DFT results

- WMoS₃Se, nanosheet, -1% uniaxial strain in its plane, at right angles to a shortest lattice vector: WC electron effective mass m* 0.42 mₑ
- ZnAlSbS (space group R3m): TASK electron effective mass m* 0.23 mₑ
- Y₆WO₁₂ (space group #148): DFT (PBEsol) (remark: doubtful) electron effective mass m* 5.25 mₑ
- CaPb₂Te₃ (space group #71), -0.5% uniaxial strain along [010]: DFT (r2SCAN) electron effective mass m* 0.17 mₑ
- Ag₃AuS₂ (space group #155): DFT (PBEsol) electron effective mass m* 0.41 mₑ
- Ga2AlAsN2 (space group C2221): rev-vdW-DF2 electron effective mass m* 0.09 mₑ
- InSbSSe₂ (space group #156), -1% uniaxial strain along [11-20]: OFR2 electron effective mass m* 0.17 mₑ
- AgAlTe₂ (space group #122): r2SCAN-L electron effective mass m* 0.14 mₑ
- BaSP₂O₈ (space group #12): MS0 (remark: doubtful) electron effective mass m* 1.01 mₑ
- C₁₆H₈Br₂N₂O₂ (space group #14): rVV10 (remark: doubtful) electron effective mass m* 6.81 mₑ
- C20H10N2 (space group P-1): DFT (LDA) electron effective mass m* 3.01 mₑ
- K₂LiSb (space group #63): optPBE-vdW electron effective mass m* 0.16 mₑ
- moganite (SiO₂): MGGAC electron effective mass m* 0.50 mₑ [expt.: SiO2 (amorphous): electron mass 0.5 m_e (film, tunnelling effective mass, thermally grown thin oxide, Fowler-Nordheim tunnelling)]
- MgHg₂SSe₂ (space group #36): HSE12s electron effective mass m* 0.13 mₑ
- La₂GeCl₂ (space group #166): vdW-DF-C09 (remark: doubtful: the gap is so narrow that the bands may be inverted) electron effective mass m* 0.27 mₑ
- wolframite-type ScTaO₄, +2.4% uniaxial strain along [010]: vdW-DF-C09 (remark: doubtful) electron effective mass m* 1.78 mₑ
- BeMn₃Te₄ (space group #115), +0.75% uniaxial strain along [110]: DFT (r2SCAN) electron effective mass m* 2.41 mₑ
- C₁₀H₂I₂O₂S₂ (space group #14): HSE06+D3(BJ) electron effective mass m* 2.44 mₑ
- C₆H₁₄O₅ (space group #5): mBEEF electron effective mass m* 2.36 mₑ
- CsHg₂InTe₄ (space group #23): hybrid DFT (HSE06) electron effective mass m* 0.27 mₑ
- SnMgSSe, nanosheet, +1.5% biaxial strain in its plane: WC electron effective mass m* 0.22 mₑ
- C₆H₄BCl₃N₂Te (space group #12): HSE06+D3(BJ) electron effective mass m* 1.86 mₑ
- KAg₂PO₄ (space group #121): LAK electron effective mass m* 0.43 mₑ
- ScZn₂SbO₆ (space group #146): hybrid DFT (HSE06) electron effective mass m* 0.34 mₑ